DFT results

## NbN (Fm-3m), under a constant hydrostatic pressure of 8 GPa, in tension along [100], other stresses relaxed, stress and strain counted from the hydrostatic state
RPBE results
remark: not checked against measurements; in r2SCAN the structure is unstable, or nearly so, even before it's strained; earlier instabilities weren't tested
theoretical tensile strength, taken at the first true-stress peak: 31.1 GPa
engineering tensile strain at peak stress: 12.5 %